Mg2Ag5In5 [No. 47]
functional: DFT-r2SCAN
states at the Fermi level: 0.32 per eV per atom

YCuGa [No. 12]
functional: DFT-r2SCAN
states at the Fermi level: 0.46 per eV per atom

HfPt2Al3 [Pmc21]
functional: DFT-r2SCAN
states at the Fermi level: 0.39 per eV per atom

Ca2Ni2Si [No. 71]
functional: DFT-r2SCAN
states at the Fermi level: 0.53 per eV per atom

LaAg4Al8 [No. 139]
functional: DFT-r2SCAN
states at the Fermi level: 0.31 per eV per atom

Ti6Rh5Cu [No. 71]
functional: DFT-r2SCAN
states at the Fermi level: 0.96 per eV per atom

MnNiSb2 [P-3m1]
functional: DFT-r2SCAN
states at the Fermi level: 0.57 per eV per atom

Au2AgSn [Pmmn]
functional: DFT-r2SCAN
states at the Fermi level: 0.26 per eV per atom

ScTiZn6 [No. 187]
functional: DFT-r2SCAN
states at the Fermi level: 0.37 per eV per atom

CePd5Ge3 [No. 62]
functional: DFT-r2SCAN
states at the Fermi level: 0.42 per eV per atom

Y5Os4Si14 [No. 14]
functional: DFT-r2SCAN
states at the Fermi level: 0.32 per eV per atom

Sr2Rh4GaAs3 [No. 115]
functional: DFT-r2SCAN
states at the Fermi level: 0.49 per eV per atom

CaTiIr [No. 129]
functional: DFT-r2SCAN
states at the Fermi level: 1.25 per eV per atom

Co2Rh7 [No. 162]
functional: DFT-r2SCAN
states at the Fermi level: 1.05 per eV per atom

Sr2Pd2Pt [Immm]
functional: DFT-r2SCAN
states at the Fermi level: 0.28 per eV per atom

Ni4RuPt3 [No. 12]
functional: DFT-r2SCAN
states at the Fermi level: 1.19 per eV per atom

Ba2PdAu6Si [No. 166]
functional: DFT-r2SCAN
states at the Fermi level: 0.38 per eV per atom

HfNiAs [No. 62]
functional: DFT-r2SCAN
states at the Fermi level: 0.44 per eV per atom

TmAl3 [No. 221]
functional: DFT-r2SCAN
states at the Fermi level: 0.28 per eV per atom

YMgCu2Si2 [No. 164]
functional: DFT-r2SCAN
states at the Fermi level: 0.35 per eV per atom

Fe3Rh4Zn [No. 166]
functional: DFT-r2SCAN
states at the Fermi level: 0.31 per eV per atom

YbRhB4 [No. 55]
functional: DFT-r2SCAN
states at the Fermi level: 0.43 per eV per atom

Ba2Pd4Sb3P [P-4m2]
functional: DFT-r2SCAN
states at the Fermi level: 0.54 per eV per atom

CaRh3GeSi [No. 187]
functional: DFT-r2SCAN
states at the Fermi level: 0.30 per eV per atom

La3Ir2O [No. 15]
functional: DFT-r2SCAN
states at the Fermi level: 0.43 per eV per atom

CaMn2Al10 [Cmcm]
functional: DFT-r2SCAN
states at the Fermi level: 0.39 per eV per atom

Sc2CoIn8 [P4/mmm]
functional: DFT-r2SCAN
states at the Fermi level: 0.39 per eV per atom

ScNbGe [No. 139]
functional: DFT-r2SCAN
states at the Fermi level: 0.74 per eV per atom

RhPd8Au2 [C2/m]
functional: DFT-r2SCAN
states at the Fermi level: 1.03 per eV per atom

Ti5VC6 [C2/m]
functional: DFT-r2SCAN
states at the Fermi level: 0.22 per eV per atom

Y3Pd5 [No. 189]
functional: DFT-r2SCAN
states at the Fermi level: 0.49 per eV per atom

La12Co5Ru [No. 12]
functional: r²SCAN+rVV10
states at the Fermi level: 1.01 per eV per atom